First-principles data

With PBE+D3, we obtain for SnSi$_{5}$C$_{6}$ [No. 156] (under biaxial strain of -2.4% in the (0001) plane) a volume of 10.8 Å³ per atom.
Calculations on SrPbTi2O6 [Cmcm] with DFT-PBE (remark: doubtful) yield an electron effective mass of 0.67 electron masses.
With DFT-PBEsol, we obtain for an isolated sheet of InGaSTe$_{2}$ a density of states within about 0.2 eV of the Fermi level of 0.362 states/eV per atom.
Calculations on YSc$_{2}$InN$_{4}$ [No. 160] with DFT-PBE yield an elastic Debye temperature of 614.6 K.
Calculations on TaCrMo2P4 [Pmm2] with LAK (remark: doubtful: it includes the strain energy of another functional's geometry) yield a formation energy of -0.54 eV per atom.
With B3LYP, we obtain for Cu2WS2Se2 [P2] (+4.5% uniaxial strain along [010], other dimensions held) a theoretical band gap of 2.22 eV.
With DFT-PBEsol, we obtain for WMoN$_{2}$ [No. 164] (under biaxial strain of -1% in the (11$\bar{2}$0) plane) a density of states within about 0.2 eV of the Fermi level of 0.421 states/eV per atom, a mean Fermi velocity of 7.541 10⁵ m/s, an energy relative to the unstrained cell of 5.308 meV/atom and a mean in-plane stress, positive in tension of -8.182 GPa.
Calculations on Zn$_{3}$S$_{2}$Se [No. 156] (under biaxial strain of +1.5% in the (0001) plane) with DFT-PBEsol yield an electron effective mass of 0.14 electron masses.
Calculations on Zn$_{3}$InAlO$_{6}$ [No. 160] (+2% uniaxial deformation along [0001]) with DFT-r2SCAN yield a lowest optical phonon at the zone centre (negative if imaginary) of 55.85 cm⁻¹.
Calculations on an isolated sheet of PbSe with DFT-PBE yield a mean in-plane Young's modulus of the sheet of 47.72 N/m.
With DFT-PBEsol, we obtain for Sc7InN8 [C2/m] a theoretical smallest direct gap of 1.043 eV.
Calculations on Mg$_{2}$SSe [No. 156] with DFT-PBEsol yield a theoretical smallest direct gap of 2.724 eV.
With DFT-PBEsol, we obtain for Sn$_{2}$GeSiN$_{4}$ [No. 7] (fixed Zn$_{2}$GeSiN$_{4}$ cell) a density of states within about 0.4 eV of the Fermi level of 0.079 states/eV per atom.
With PET-OMat-S (machine-learned potential), we obtain for lonsdaleite-type Sn a lowest optical phonon at the zone centre (negative if imaginary) of 30.34 cm⁻¹.
With DFT-r2SCAN, we obtain for Co$_{2}$RuPdSi$_{8}$ [No. 25] a density of states within about 0.4 eV of the Fermi level of 0.343 states/eV per atom.
With HSE03, we obtain for Ga$_{2}$Al$_{3}$N$_{4}$As [No. 44] a theoretical band gap of 0.00 eV.